We ran r²SCAN on a suspended (11-20)-oriented film, 0.65 nm in thickness, of molybdenum monophosphide (MoP) (space group P-6m2) (4 atomic planes, ordered array of 5.6 Cl adatoms per nm² on the upper surface) (remark: magnetic here, unlike the bulk, perhaps spuriously) and found that its height of Cl above the film's highest atom is 1.52 Å and its shortest distance from adsorbed Cl to Mo is 2.47 Å.